crystal & space group & theory & remark & energy of mixing from V3Mn2Co and V3Mn2Pd in the P4/mmm structure [meV/atom] \\
\hline
V$_{6}$Mn$_{4}$CoPd & I4/mmm, no. 139 & r2SCAN & doubtful: the reference from which the result counts may be unsound & -24.73 \\